Calculated properties

| compound | symmetry | system | functional | remark | result |
|---|---|---|---|---|---|
| Ag2SnSiTe4 | Fmm2, No. 42 | conduction-band electrons | HSE06 + spin-orbit coupling | - | Seebeck coefficient (1e+18 cm⁻³ doping, 600 K) -401 μV/K; Seebeck coefficient (1e+19 cm⁻³ doping, 600 K) -215 μV/K; Seebeck coefficient (1e+20 cm⁻³ doping, 600 K) -104 μV/K |
| Ca2Ga2Se2S3 | P-3m1, No. 164 | conduction-band electrons | HSE06 + spin-orbit coupling | - | Seebeck coefficient (1e+18 cm⁻³ doping, 600 K) -396 μV/K; Seebeck coefficient (1e+19 cm⁻³ doping, 600 K) -207 μV/K; Seebeck coefficient (1e+20 cm⁻³ doping, 600 K) -54 μV/K |
| K4PbF6 | R-3c | holes | r²SCAN + spin-orbit coupling | The holes are so heavy that they may hop rather than move in bands, which the calculation assumes | Seebeck coefficient (1e+18 cm⁻³ doping, 600 K) 797 μV/K; Seebeck coefficient (1e+19 cm⁻³ doping, 600 K) 599 μV/K; Seebeck coefficient (1e+20 cm⁻³ doping, 600 K) 400 μV/K; Seebeck coefficient (1e+21 cm⁻³ doping, 600 K) 200 μV/K |
| ScTaS4 | P2/m, No. 10 | conduction-band electrons | r²SCAN + spin-orbit coupling | The undoped crystal's own electrons and holes change the coefficient by 10 μV/K or more up to 10¹⁹ per cm³ at 600 K and up to 10²⁰ at 900 K, and the second set's often at heavier doping and lower temperature too. Those values hang on the gap, and on giving electrons and holes the same relaxation time. r2SCAN usually makes a gap too narrow. HSE06 gives these bands a gap of 0.70 eV | Seebeck coefficient (1e+18 cm⁻³ doping, 600 K) -108 μV/K; Seebeck coefficient (1e+19 cm⁻³ doping, 600 K) -278 μV/K; Seebeck coefficient (1e+20 cm⁻³ doping, 600 K) -246 μV/K; Seebeck coefficient (1e+21 cm⁻³ doping, 600 K) -73 μV/K |
| Sc3OsC4 | C2/m, No. 12 | conduction-band electrons | r²SCAN + spin-orbit coupling | The undoped crystal's own electrons and holes change the coefficient by 10 μV/K or more up to 10²¹ per cm³ at 300 K, up to 10²¹ at 600 K and up to 10²¹ at 900 K, and the second set's often at heavier doping and lower temperature too. Those values, of which some even have their sign reversed, hang on the overlap, and on giving electrons and holes the same relaxation time. r2SCAN can close a real gap. HSE06 gives these bands no gap | Seebeck coefficient (1e+18 cm⁻³ doping, 600 K) 23 μV/K; Seebeck coefficient (1e+19 cm⁻³ doping, 600 K) 23 μV/K; Seebeck coefficient (1e+20 cm⁻³ doping, 600 K) 23 μV/K; Seebeck coefficient (1e+21 cm⁻³ doping, 600 K) 20 μV/K |
| Ge2OF2 | C2/m, No. 12 | conduction-band electrons | r²SCAN + spin-orbit coupling | - | Seebeck coefficient (1e+18 cm⁻³ doping, 600 K) -733 μV/K; Seebeck coefficient (1e+19 cm⁻³ doping, 600 K) -534 μV/K; Seebeck coefficient (1e+20 cm⁻³ doping, 600 K) -338 μV/K; Seebeck coefficient (1e+21 cm⁻³ doping, 600 K) -157 μV/K |
| MgZn3Te4 | I-42m, No. 121 | hole carriers | HSE06 + spin-orbit coupling | - | Seebeck coefficient (1e+18 cm⁻³ doping, 600 K) 569 μV/K; Seebeck coefficient (1e+19 cm⁻³ doping, 600 K) 372 μV/K; Seebeck coefficient (1e+20 cm⁻³ doping, 600 K) 186 μV/K; Seebeck coefficient (1e+21 cm⁻³ doping, 600 K) 63 μV/K |
| wurtzite CdS | P63mc | holes | r²SCAN + spin-orbit coupling | - | Seebeck coefficient (1e+18 cm⁻³ doping, 600 K) 687 μV/K; Seebeck coefficient (1e+19 cm⁻³ doping, 600 K) 489 μV/K; Seebeck coefficient (1e+20 cm⁻³ doping, 600 K) 295 μV/K; Seebeck coefficient (1e+21 cm⁻³ doping, 600 K) 124 μV/K |
| Sr2Al2GeO7 | P21, No. 4 | hole carriers | HSE06 + spin-orbit coupling | The holes are so heavy that they may hop rather than move in bands, which the calculation assumes | Seebeck coefficient (1e+18 cm⁻³ doping, 600 K) 782 μV/K; Seebeck coefficient (1e+19 cm⁻³ doping, 600 K) 584 μV/K; Seebeck coefficient (1e+20 cm⁻³ doping, 600 K) 386 μV/K; Seebeck coefficient (1e+21 cm⁻³ doping, 600 K) 188 μV/K |
| PrAlH6 | R-3m, No. 166 | hole carriers | HSE | - | Seebeck coefficient (1e+18 cm⁻³ doping, 600 K) 698 μV/K; Seebeck coefficient (1e+19 cm⁻³ doping, 600 K) 501 μV/K; Seebeck coefficient (1e+20 cm⁻³ doping, 600 K) 307 μV/K; Seebeck coefficient (1e+21 cm⁻³ doping, 600 K) 146 μV/K |
| orthorhombic yttrium tungstate | Pbcn, No. 60 | conduction-band electrons | r²SCAN + spin-orbit coupling | - | Seebeck coefficient (1e+18 cm⁻³ doping, 600 K) -679 μV/K; Seebeck coefficient (1e+19 cm⁻³ doping, 600 K) -481 μV/K; Seebeck coefficient (1e+20 cm⁻³ doping, 600 K) -283 μV/K; Seebeck coefficient (1e+21 cm⁻³ doping, 600 K) -95 μV/K |
| MgSnAsP | Cc | holes | r²SCAN + spin-orbit coupling | - | Seebeck coefficient (1e+18 cm⁻³ doping, 600 K) 609 μV/K; Seebeck coefficient (1e+19 cm⁻³ doping, 600 K) 414 μV/K; Seebeck coefficient (1e+20 cm⁻³ doping, 600 K) 237 μV/K; Seebeck coefficient (1e+21 cm⁻³ doping, 600 K) 106 μV/K |
| Cs2TiF6 (cesium hexafluorotitanate(IV)) | Fm-3m, No. 225 | conduction-band electrons | r²SCAN + spin-orbit coupling | The electrons are so heavy that they may hop rather than move in bands, which the calculation assumes | Seebeck coefficient (1e+18 cm⁻³ doping, 600 K) -869 μV/K; Seebeck coefficient (1e+19 cm⁻³ doping, 600 K) -670 μV/K; Seebeck coefficient (1e+20 cm⁻³ doping, 600 K) -472 μV/K; Seebeck coefficient (1e+21 cm⁻³ doping, 600 K) -271 μV/K |
| PdP2O6 | C2/c | holes | HSE06 + spin-orbit coupling | The holes are so heavy that they may hop rather than move in bands, which the calculation assumes | Seebeck coefficient (1e+18 cm⁻³ doping, 600 K) 827 μV/K; Seebeck coefficient (1e+19 cm⁻³ doping, 600 K) 628 μV/K; Seebeck coefficient (1e+20 cm⁻³ doping, 600 K) 430 μV/K; Seebeck coefficient (1e+21 cm⁻³ doping, 600 K) 227 μV/K |
| KAg2SbS4 | I-42m, No. 121 | hole carriers | HSE06 + spin-orbit coupling | - | Seebeck coefficient (1e+18 cm⁻³ doping, 600 K) 518 μV/K; Seebeck coefficient (1e+19 cm⁻³ doping, 600 K) 322 μV/K; Seebeck coefficient (1e+20 cm⁻³ doping, 600 K) 148 μV/K; Seebeck coefficient (1e+21 cm⁻³ doping, 600 K) 83 μV/K |
| Zr2SeS3 | Pmn21, No. 31 | conduction-band electrons | HSE06 + spin-orbit coupling | - | Seebeck coefficient (1e+18 cm⁻³ doping, 600 K) -720 μV/K; Seebeck coefficient (1e+19 cm⁻³ doping, 600 K) -522 μV/K; Seebeck coefficient (1e+20 cm⁻³ doping, 600 K) -327 μV/K; Seebeck coefficient (1e+21 cm⁻³ doping, 600 K) -148 μV/K |
| Zn2SnGeN4 | I-4 | electrons | HSE06 + spin-orbit coupling | - | Seebeck coefficient (1e+18 cm⁻³ doping, 600 K) -356 μV/K; Seebeck coefficient (1e+19 cm⁻³ doping, 600 K) -172 μV/K; Seebeck coefficient (1e+20 cm⁻³ doping, 600 K) -53 μV/K |
| ScSbO4 | Cmmm, No. 65 | hole carriers | HSE06 + spin-orbit coupling | - | Seebeck coefficient (1e+18 cm⁻³ doping, 600 K) 654 μV/K; Seebeck coefficient (1e+19 cm⁻³ doping, 600 K) 456 μV/K; Seebeck coefficient (1e+20 cm⁻³ doping, 600 K) 262 μV/K; Seebeck coefficient (1e+21 cm⁻³ doping, 600 K) 102 μV/K |
| CH3NH3AsO2·H2O | P21, No. 4 | hole carriers | r²SCAN + spin-orbit coupling | - | Seebeck coefficient (1e+18 cm⁻³ doping, 600 K) 650 μV/K; Seebeck coefficient (1e+19 cm⁻³ doping, 600 K) 452 μV/K; Seebeck coefficient (1e+20 cm⁻³ doping, 600 K) 254 μV/K; Seebeck coefficient (1e+21 cm⁻³ doping, 600 K) 68 μV/K |
| LaZn2PN4 | I-42m, No. 121 | hole carriers | r²SCAN + spin-orbit coupling | - | Seebeck coefficient (1e+18 cm⁻³ doping, 600 K) 710 μV/K; Seebeck coefficient (1e+19 cm⁻³ doping, 600 K) 513 μV/K; Seebeck coefficient (1e+20 cm⁻³ doping, 600 K) 324 μV/K; Seebeck coefficient (1e+21 cm⁻³ doping, 600 K) 171 μV/K |
| CsMgH3 | R-3m | holes | HSE06 + spin-orbit coupling | - | Seebeck coefficient (1e+18 cm⁻³ doping, 600 K) 723 μV/K; Seebeck coefficient (1e+19 cm⁻³ doping, 600 K) 525 μV/K; Seebeck coefficient (1e+20 cm⁻³ doping, 600 K) 328 μV/K; Seebeck coefficient (1e+21 cm⁻³ doping, 600 K) 142 μV/K |
| Ca2Ag3AsO6 | C2/m | electrons | r²SCAN + spin-orbit coupling | - | Seebeck coefficient (1e+18 cm⁻³ doping, 600 K) -504 μV/K; Seebeck coefficient (1e+19 cm⁻³ doping, 600 K) -308 μV/K; Seebeck coefficient (1e+20 cm⁻³ doping, 600 K) -132 μV/K |
| trigonal terbium(III) hydride | - | hole carriers | r²SCAN + spin-orbit coupling | The undoped crystal's own electrons and holes change the coefficient by 10 μV/K or more up to 10¹⁹ per cm³ at 300 K, up to 10¹⁹ at 600 K and up to 10²⁰ at 900 K, and the second set's often at heavier doping and lower temperature too. Those values hang on the gap, and on giving electrons and holes the same relaxation time. r2SCAN can close a real gap. In the DFT code and without spin-orbit coupling, HSE06 gives these bands a gap of 0.27 eV | Seebeck coefficient (1e+18 cm⁻³ doping, 600 K) 22 μV/K; Seebeck coefficient (1e+19 cm⁻³ doping, 600 K) 70 μV/K; Seebeck coefficient (1e+20 cm⁻³ doping, 600 K) 90 μV/K |
| SmVO4 | I41/amd | electrons | HSE | - | Seebeck coefficient (1e+18 cm⁻³ doping, 600 K) -593 μV/K; Seebeck coefficient (1e+19 cm⁻³ doping, 600 K) -396 μV/K; Seebeck coefficient (1e+20 cm⁻³ doping, 600 K) -206 μV/K; Seebeck coefficient (1e+21 cm⁻³ doping, 600 K) -66 μV/K |
| α-diarsenic tritelluride | - | hole carriers | HSE06 + spin-orbit coupling | - | Seebeck coefficient (1e+18 cm⁻³ doping, 600 K) 516 μV/K; Seebeck coefficient (1e+19 cm⁻³ doping, 600 K) 367 μV/K; Seebeck coefficient (1e+20 cm⁻³ doping, 600 K) 195 μV/K; Seebeck coefficient (1e+21 cm⁻³ doping, 600 K) 82 μV/K |
| IrSbSe | Pca21, No. 29 | conduction-band electrons | HSE06 + spin-orbit coupling | - | Seebeck coefficient (1e+18 cm⁻³ doping, 600 K) -532 μV/K; Seebeck coefficient (1e+19 cm⁻³ doping, 600 K) -336 μV/K; Seebeck coefficient (1e+20 cm⁻³ doping, 600 K) -161 μV/K; Seebeck coefficient (1e+21 cm⁻³ doping, 600 K) -90 μV/K |
| MoSeS (molybdenum sulfoselenide) | P-3m1, No. 164 | hole carriers | HSE06 + spin-orbit coupling | - | Seebeck coefficient (1e+18 cm⁻³ doping, 600 K) 566 μV/K; Seebeck coefficient (1e+19 cm⁻³ doping, 600 K) 368 μV/K; Seebeck coefficient (1e+20 cm⁻³ doping, 600 K) 178 μV/K; Seebeck coefficient (1e+21 cm⁻³ doping, 600 K) 44 μV/K |
| CsCu2Sc3Te6 | C2/m, No. 12 | conduction-band electrons | r²SCAN + spin-orbit coupling | The undoped crystal's own electrons and holes change the coefficient by 10 μV/K or more up to 10¹⁹ per cm³ at 300 K, up to 10²⁰ at 600 K and up to 10²⁰ at 900 K, and the second set's often at heavier doping and lower temperature too. Those values, of which some even have their sign reversed, hang on the gap, and on giving electrons and holes the same relaxation time. r2SCAN usually makes a gap too narrow. HSE06 gives these bands a gap of 0.47 eV | Seebeck coefficient (1e+18 cm⁻³ doping, 600 K) 20 μV/K; Seebeck coefficient (1e+19 cm⁻³ doping, 600 K) -29 μV/K; Seebeck coefficient (1e+20 cm⁻³ doping, 600 K) -208 μV/K; Seebeck coefficient (1e+21 cm⁻³ doping, 600 K) -85 μV/K |
| NaLi2BP2O8 | P-1 | holes | r²SCAN + spin-orbit coupling | - | Seebeck coefficient (1e+18 cm⁻³ doping, 600 K) 768 μV/K; Seebeck coefficient (1e+19 cm⁻³ doping, 600 K) 570 μV/K; Seebeck coefficient (1e+20 cm⁻³ doping, 600 K) 372 μV/K; Seebeck coefficient (1e+21 cm⁻³ doping, 600 K) 182 μV/K |
| PtS4F | P-1, No. 2 | conduction-band electrons | HSE06 + spin-orbit coupling | - | Seebeck coefficient (1e+18 cm⁻³ doping, 600 K) -713 μV/K; Seebeck coefficient (1e+19 cm⁻³ doping, 600 K) -515 μV/K; Seebeck coefficient (1e+20 cm⁻³ doping, 600 K) -322 μV/K; Seebeck coefficient (1e+21 cm⁻³ doping, 600 K) -149 μV/K |
| TlIn3S5 | C2/m | electrons | HSE06 + spin-orbit coupling | - | Seebeck coefficient (1e+18 cm⁻³ doping, 600 K) -625 μV/K; Seebeck coefficient (1e+19 cm⁻³ doping, 600 K) -428 μV/K; Seebeck coefficient (1e+20 cm⁻³ doping, 600 K) -243 μV/K; Seebeck coefficient (1e+21 cm⁻³ doping, 600 K) -95 μV/K |
| TiGeO4 | Cmmm | holes | r²SCAN + spin-orbit coupling | - | Seebeck coefficient (1e+18 cm⁻³ doping, 600 K) 654 μV/K; Seebeck coefficient (1e+19 cm⁻³ doping, 600 K) 456 μV/K; Seebeck coefficient (1e+20 cm⁻³ doping, 600 K) 263 μV/K; Seebeck coefficient (1e+21 cm⁻³ doping, 600 K) 100 μV/K |